the gas-phase dissociative ionization e⁻ + AlH(PH3) → Al(PH3) + H⁺ + 2 e⁻ by CCSD(T)//ωB97X-D3(BJ) (remark: not checked against measurements) -> 0 K thermochemical limit for the reaction 16.61 eV